- otherwise H-covered 4H-SiC(000-1) with bilayer steps, reaction PH3(g) → PH2* + H* (dissociative adsorption) at two neighbouring atoms of a step's edge (bare Si and bare Si), 2.62 nm² cell: transition-state theory on HSE06-D3(BJ)//r2SCAN+rVV10 (remark: r2SCAN+rVV10 missed its lab check on barriers; a barrierless path may exist; a spin crossing wasn't calculated; a structure isn't fully relaxed; its electronic state is in doubt) log10 of the reaction rate per free site in s⁻¹ from the gas at 1 Torr and 1100 °C 4.5, log10 of the reaction rate per free site in s⁻¹ from the gas at 1 Torr and 1350 °C 4.2, log10 of the reaction rate per free site in s⁻¹ from the gas at 1 Torr and 1600 °C 4.1